Calculated properties

Q: What does HSE give for ZnAl5S8 (I-4m2)?
A: The density of states within about 0.4 eV of the Fermi level is 0.152 states/eV per atom.

Q: What does HSE give for La4P4SeS3 (Pmn21)?
A: The energy of mixing from LaPS and LaPSe in the Pnma structure is 4.081 meV/atom.

Q: What does HSE give for the MnFeGa (110) surface (No. 107) (slab thickness = 5.5 Å)?
A: The calculated band gap is 0.0 eV.

Q: What does r²SCAN give for the Mn_Al defect (site 1 of 3) in h-TiAl₂ (1 of 24 replaced) (remark: doubtful)?
A: The net spin moment of the cell is 2.888 μB.